DFT results

DFT-LDA predicts that Mg-substituted polar orthorhombic ZrO$_2$ with Mg on 3.12% of cation sites and 1.56% of the O sites vacant to compensate it ((001) film at 0% biaxial strain, one quasi-random Zr31MgO63 cell, uniform polarization reversal with oxygen crossing the cation planes, through Pbcm) (remark: the same calculation in r2SCAN+rVV10 missed its lab check; real films switch at far lower fields) has a theoretical intrinsic coercivity from the steepest slope of the polarization-reversal path, forward of 14.6 MV/cm and an intrinsic E$_c$ from the steepest slope of the path (backward) of 14.6 MV/cm.

ωB97X-D3(BJ) gives gaseous Se(SiMe3)F⁻ (doublet, rearranged, anion of: fluoro(trimethylsilyl)selenium) a zero-point energy correction of 3.076 eV.

rev-vdW-DF2 predicts that the reaction Rh(CH2CHCHCH2)Cp(g) + 9/2 N2H4(g) → Rh(s) + 9 HCN(g) + 10 H2(g) (remark: this method missed its lab check, putting depositions too far uphill) has a ΔE$_{rxn}$ (electronic) of 9.46 eV, a Gibbs reaction energy at 200 °C, all gases at 1 bar each of -2.31 eV, a Gibbs reaction energy at 300 °C, all gases at 1 bar each of -4.20 eV and a Gibbs reaction energy at 400 °C, all gases at 1 bar each of -6.12 eV.

scalar-relativistic CCSD(T) predicts that a pair of neutral C and Bi atoms in vacuum (lowest electronic state found, head-on collision, by centre-of-mass energy) (remark: not checked against measurements) has an internuclear separation at closest approach for E = 300 eV of 0.686 Å, an internuclear separation at closest approach for E = 1000 eV of 0.469 Å and an internuclear separation at closest approach for E = 3000 eV of 0.3094 Å.

HSE06 hybrid DFT predicts that a Ga dangling bond (backed by three N) with added H near the interface of SiO2 on the polar faces of GaN (0.7 Å into the GaN from interface 1, the Ga face, (0001), of GaN against SiO2) (remark: one site in one model; the passivant doesn't stay bonded at the defect; the defect moves or rebonds away from this site; its depth differs with its charge) has a spin-only total magnetic moment of the supercell, charge state +2 of 0.00 μB.

ωB97X-D3(BJ) predicts that the gas-phase protolysis ScCp3 + HI → ScCp2I + CpH has a d(Sc–I) of the new bond in the first product of 2.72 Å, a Mayer bond order (MBO) of the newly formed Sc–I bond in the first product of 0.99, a q$_{Hirshfeld}$(Sc) in product 1 of 0.40 e, an interatomic distance R(H-C) of the newly created bond in the second product of 1.11 Å and a Mayer bond order (MBO) of the newly formed H–C bond in the second product of 0.92.

B2GP-PLYP-D3(BJ)//ωB97X-D3(BJ) predicts that gas-phase NH$_3$⁺ formation via e⁻ + GaH$_2$(NH$_3$) → GaH$_2$ + NH$_3$⁺ + 2e⁻ (remark: not checked against measurements) has a 0 K thermochemical threshold energy of 10.75 eV.

a mean-field microkinetic model on r2SCAN+rVV10//rev-vdW-DF2 (worse than guessing on published processes) gives thermal ALD of NbSi2 on Si-terminated NbSi2(10-12) from NbCp(CO)4, then SiH2I2 (doses: 10 Pa for 2 s then 100 Pa for 10 s, with 5 s purges) (remark: this model missed its lab check; the model has no sink for the precursor's carbon, so any that stays limits growth; saturation is unsure, as dense layers rebuild the surface; no growth of NbSi2, with solid SiC favoured; that may be false, as this functional puts deposition too far uphill) a net Nb loading per cycle at T = 100 °C of 0.00 atoms/nm², a net Si loading per cycle at T = 100 °C of 0.00 atoms/nm², a net Nb loading per cycle at T = 200 °C of 0.00 atoms/nm², a net Si loading per cycle at T = 200 °C of 0.00 atoms/nm², a net Nb loading per cycle at T = 300 °C of 0.00 atoms/nm² and a net Si loading per cycle at T = 300 °C of 0.00 atoms/nm².

B2GP-PLYP-D3(BJ)//ωB97X-D3(BJ) predicts that the removal of NH$_2$ from gaseous SnF(NH$_2$)$_2$ to leave SnF(NH$_2$) (remark: not checked against measurements) has a bond strength (BDE, 0 K) of 1.05 eV.

ωB97M-V//r2SCAN+rVV10 gives tricarbonyl(trimethylenemethane)ruthenium adsorbed on a full inhibitor layer of acetic acid (bound by AcOH + OH* → C2H3O2* + H2O; 0.7 per nm²) on methylated a-SiO$_2$ slab modeling SiOCH, bearing 2.8 Si-CH$_3$ groups and 1.4 OH groups per nm² (1.45 nm² cell) (remark: not checked against measurements; one patch of a glass that a learned potential made; the slab may have a lower form) an adsorption energy for molecular (undissociated) adsorption, negative if favourable of -0.56 eV.

r2SCAN meta-GGA predicts that a Ga atom (bonded to 4 O; 3.76 Å from the defect) at an O vacancy (charge +2; the missing O was bonded to 2 In and 2 Zn; nearest metals Zn at 2.2 Å, Zn at 2.7 Å, In at 2.9 Å, Ga at 3.1 Å and Ga at 3.1 Å) in amorphous In-Ga-Zn oxide (In:Ga:Zn = 3:1:1) (remark: not checked against measurements; a learned potential made the glass; without the cell's charged background, about 0.2 eV higher per unit of positive charge; with the core hole its sign may differ) has an initial-state Ga 1s core-level binding energy shift relative to the Ga average in the defect-free film of 0.24 eV and a defect-induced initial-state shift in the Ga 1s binding energy of the same atom of 0.15 eV.

r2SCAN meta-GGA gives the fcc Cu(111) / 4 atomic planes of fcc Ir(111) / fcc Cu(111) junction (listed from the bottom up, matched at 13:12:13 surface cells, strained by up to 2.1%, each crystal's close-packed rows turned from the last one's by 16° then 16°, the two leads aligned) (remark: an idealized interface) an interfacial separation between Ir and the overlying Cu of 2.15 Å and a minimum Ir–Cu distance between the Ir and the top Cu of 2.56 Å.

HSE06 on r2SCAN geometries predicts that crystalline InGaZnO$_4$ (R3m) at a substitutional Y doping level of 3.1×10²¹/cm³ (Zn-site fraction 25%) (crystal with Ga and Zn in separate layers, periodic array of neutral dopants, at the undoped r2SCAN lattice, no spin-orbit coupling) (remark: this method missed its lab check) has a m$_{opt}$,∥c (undoped host, RBA, matched electron concentration) of 1.05 mₑ and a conductivity effective mass perpendicular to c (pristine host, rigid-band model, same electron density) of 0.532 mₑ.

r2SCAN ΔSCF on HSE06 geometries predicts that an O atom (bonded to 4 Al at 1.80 to 2.13 Å; 2.4 Å into the amorphous Al2O3 from the interface) in a stack of amorphous SiO$_2$ capped with amorphous Al$_2$O$_3$ (remark: atoms' shifts narrowly missed their lab check; one small model of the interface) has an O 1s binding energy shift relative to the average inside the amorphous Al$_2$O$_3$ of -0.01 eV.

B2GP-PLYP-D3(BJ)//ωB97X-D3(BJ) gives the gas-phase dissociation Si(NMe2)(OH) → Si(NMe2) + OH (remark: not checked against measurements) a bond strength (BDE, 0 K) of 5.09 eV.

rev-vdW-DF2 predicts that the reaction Co(CO)* → Co* + CO* on Co/Si-terminated CoSi(100) precovered with 9.4 SiCl per nm² (1.17 nm² cell) (remark: this method puts whole depositions too far uphill; the layer rearranges into a higher form than its reference, and a lower one may exist) has a ΔE$_r$ (each adsorbed species calculated separately) of 0.20 eV.

r2SCAN+rVV10//rev-vdW-DF2 gives the SiCl(CH$_3$)$_3$ adsorbate on W(110) (remark: the same calculation in rev-vdW-DF2 missed its lab check on binding energies) a harmonic Gibbs free energy of adsorption at 10 Pa and 200 °C of 0.39 eV, a harmonic Gibbs free energy of adsorption at 10 Pa and 300 °C of 0.62 eV and a harmonic Gibbs free energy of adsorption at 10 Pa and 400 °C of 0.85 eV.

transition-state theory on optB88-vdW//r2SCAN+rVV10 gives the reaction HfCp(NMe2)3 → C11H22HfN3* + H* (by C-H scission; HfCp(NMe2)3 = (cyclopentadienyl)tris(dimethylamido)hafnium) at a full inhibitor layer of 1,3-dimethylimidazol-2-ylidene (bound by IMe → C5H7N2* + ½ H2; 3.4 per nm²) on clean Cu(111) (1.48 nm² cell, gas at 10 Pa) (remark: not checked against measurements; the inhibitors move aside, over an unknown barrier; with estimated vibrations) an E$_a$(from adsorbed state, 250 °C) in the Arrhenius rate law of 1.84 eV, a common logarithm of the forward reaction rate coefficient (per second, from the adsorbed state) at 250 °C of -5.0 and a log10 of the reactive uptake coefficient at 250 °C of -15.4.

HSE06 hybrid DFT gives Zn$_\text{Si}$ in 4H-SiC (4H polytype, charge -1, spin 1/2, on the hexagonal site of Si, about Cs symmetry) a sum of C atomic spin populations of 0.89 electrons, a sum of Si atomic spin populations of 0.04 electrons and a sum of Zn atomic spin populations of 0.07 electrons.

CCSD(T)//PBE0-D3(BJ) gives the gas-phase reaction SiMeF3 → SiMeF2 + F a bond dissociation enthalpy at 298 K of 689.4 kJ/mol.

CCSD(T)//ωB97X-D3(BJ) gives the reaction SnF(NH$_2$)$_2$(g) + e⁻ → Sn(NH$_2$)$_2$(g) + F⁻(g) (remark: not checked against measurements) a 0 K thermochemical threshold energy of -0.22 eV.

transition-state theory on RPBE//r2SCAN+rVV10 predicts that the ligand transfer O* + SO2Cl2 → O-SO2Cl* + Cl*, which hands Cl to a top Al atom (originally bonded to 3 O) on bare a-Al$_2$O$_3$ (1.11 nm² cell) (remark: not checked against measurements; a higher saddle may lie on the way; one patch of a glass that a learned potential made) has a log10 of the rate in s⁻¹ at which a free site reacts over the barrier with the gas at 1 Torr, 150 °C of -6.2, a log10 of the rate in s⁻¹ at which a free site reacts over the barrier with the gas at 1 Torr, 250 °C of -4.9 and a log10 of the rate in s⁻¹ at which a free site reacts over the barrier with the gas at 1 Torr, 350 °C of -4.0.

r2SCAN meta-GGA predicts that Pd$_\text{i}$ in TiSi$_2$ in Fddd, orthorhombic (remark: not checked against measurements) has a heat of solution of Pd from bulk palladium of 1.98 eV.

PBEsol + Boltzmann transport predicts that rock-salt SnP (remark: the same calculation in r2SCAN missed its lab check) has a phonon-limited electrical resistivity at 295 K of 6.90 micro-ohm cm, a phonon-limited electrical resistivity at 373 K of 8.97 micro-ohm cm and a phonon-limited electrical resistivity at 673 K of 16.8 micro-ohm cm.